## Ta3NbO10 (Pm)
BLYP results
cell volume per atom: 18.0 Å³/atom

## RbNaMgO2 (C2/c)
r²SCAN+D3(BJ) results
m_e*: 0.37 m_0

## Ru3Ir (Pmmn), (100) surface, 6.4 Å film
LDA results
computed band-gap energy: 0.00 eV

## rhombohedral Sn2Ni3Zr2 (R3m)
PBEsol results
density of electronic states g(E) within roughly 0.2 eV on either side of the Fermi level: 0.492 states/eV per atom

## Rh2Sb (Pnma), (100) surface, 8.5 Å film
HSE06 results
workfunction: 4.38 eV

## CdSbTe2Cl (C2/m)
HSE06 results
mean interatomic distance between cadmium and its 6 nearest neighbouring atoms: 2.908 Å

## monoclinic PtTa2Ge2 (C2/m)
r2SCAN results
mean interatomic distance between tantalum and its 8 nearest neighbouring atoms: 2.800 Å

## HfPt2S6 (R-3), sheet, 2 layers
GW (G₀W₀@PBEsol) results
computed minimum direct band gap: 2.477 eV

## Fe3Co2Pt (P-3m1), (10-10) surface, 10.5 Å film
PBEsol results
density of electronic states g(E) within roughly 0.2 eV on either side of the Fermi level: 0.853 states/eV per atom
spin polarization near E_F: -61.45 %

## CuSc2S, film, in (110) orientation,, roughly 10 angstroms thick, using the ordered phase's crystallographic axes
PBEsol results
a-axis length: 3.716 Å
b: 10.51 Å
mean NN distance: 2.490 Å
out-of-plane distance between the outermost atoms: 9.578 Å

## GaGe2Bi (I-42d), As substituting for Ge, 1 in 16
HSE06 results
density of electronic states g(E) within roughly 0.4 eV on either side of the Fermi level: 0.148 states/eV per atom

## cubic InZn3Pt4Mg4 (P-43m)
PBEsol+SOC results
remark: doubtful: it includes the strain energy of another functional's geometry
formation energy referenced to the F-43m phases of MgPtIn and MgPtZn: 18.88 meV atom⁻¹